DFT results

compound	system	functional	remark	result
clean α-Al2O3(0001) surface	ordered monolayer of the alcohol C18H38O (R-OH → RO* + H*, R = octadecyl, H* on a surface anion), 5.11 molecules/nm², 1 per cell	optB88-vdW on rev-vdW-DF2 geometries	not checked against measurements	ΔE_rxn per molecule (vs uncoated surface + gas, negative if favourable) -3.71 eV
(0001) face of bare ruthenium	ordered monolayer of the thiol C8H18S (R-SH → RS* + ½ H2, R = octyl), 3.97 molecules/nm², 1 per cell	rev-vdW-DF2	not checked against measurements	ΔE_rxn per molecule (vs uncoated surface + gas, negative if favourable) -2.74 eV; reaction energy per unit area relative to the uncoated surface and gas-phase molecules (negative = favorable) -10.9 eV/nm²; surface work function prior to functionalisation 5.35 eV
bare monoclinic HfO2(001) substrate	ordered monolayer of the phosphonic acid C11H25O3P (R-PO(OH)2 → RPO3H* + H*, R = undecyl, H* on a surface anion), 3.79 molecules/nm², 1 per cell	r2SCAN+rVV10 on rev-vdW-DF2 geometries	not checked against measurements; includes a rearrangement of the surface	ΔE_rxn per molecule (vs uncoated surface + gas, negative if favourable) -4.67 eV
(111) face of bare copper	ordered monolayer of the thiol C4H10S (R-SH → RS* + ½ H2, R = butyl), 3.64 molecules/nm², 1 per cell	r2SCAN+rVV10 on rev-vdW-DF2 geometries	not checked against measurements; without the metal adatoms that real thiolates bind	ΔE_rxn per molecule (vs uncoated surface + gas, negative if favourable) -1.63 eV
(0001) face of bare cobalt	ordered monolayer of the alcohol C4H10O (R-OH → RO* + ½ H2, R = butyl), 4.76 molecules/nm², 1 per cell	optB88-vdW on rev-vdW-DF2 geometries	not checked against measurements	ΔE_rxn per molecule (vs uncoated surface + gas, negative if favourable) -1.17 eV
pristine TiN(100)	ordered monolayer of the phosphonic acid C4H11O3P (R-PO(OH)2 → RPO3* + H2, R = butyl), 4.48 molecules/nm², 2 per cell	r2SCAN+rVV10 on rev-vdW-DF2 geometries	not checked against measurements	ΔE_rxn per molecule (vs uncoated surface + gas, negative if favourable) -3.21 eV; surface work function prior to functionalisation 2.79 eV
(110) face of bare tungsten	ordered monolayer of the amine C10H6F17N (R-NH2 → RNH2*, R = 1H,1H,2H,2H-perfluorodecyl), 3.54 molecules/nm², 1 per cell	r2SCAN+rVV10 on rev-vdW-DF2 geometries	not checked against measurements	ΔE_rxn per molecule (vs uncoated surface + gas, negative if favourable) -2.08 eV; surface work function prior to functionalisation 5.01 eV
pristine anatase TiO2(101)	ordered monolayer of the amine C10H6F17N (R-NH2 → RNH2*, R = 1H,1H,2H,2H-perfluorodecyl), 2.58 molecules/nm², 1 per cell	r2SCAN+rVV10 on rev-vdW-DF2 geometries	not checked against measurements	ΔE_rxn per molecule (vs uncoated surface + gas, negative if favourable) -2.23 eV
(110) face of bare molybdenum	ordered monolayer of the thiol C8H18S (R-SH → RS* + ½ H2, R = octyl), 4.09 molecules/nm², 2 per cell	BEEF-vdW on rev-vdW-DF2 geometries	not checked against measurements	ΔE_rxn per molecule (vs uncoated surface + gas, negative if favourable) -2.67 eV; surface work function prior to functionalisation 4.80 eV
(111) face of bare silver	ordered monolayer of the carboxylic acid C5H10O2 (R-COOH → RCOO* + ½ H2, R = butyl), 3.97 molecules/nm², 2 per cell	optB88-vdW on rev-vdW-DF2 geometries	not checked against measurements	ΔE_rxn per molecule (vs uncoated surface + gas, negative if favourable) -0.81 eV
bare Au(111)	ordered monolayer of the thiol C7H8S (R-SH → RS* + ½ H2, R = benzyl), 3.92 molecules per nm², 2 per cell	optB88-vdW on rev-vdW-DF2 geometries	not checked against measurements; without the metal adatoms that real thiolates bind; without the herringbone reconstruction	ΔE_rxn per molecule (vs uncoated surface + gas, negative if favourable) -1.04 eV